Calculated properties

4H-ZnSe | r2SCAN | unit-cell parameter a 4.003 Å | unit cell dimension c 13.11 Å | mass density 5.270 g/cc | mean nearest-neighbor separation 2.452 Å | smallest interatomic separation 2.451 Å; vs measured: ZnSe (cubic, F-43m): density = 5.266 g/cm³ (300 K)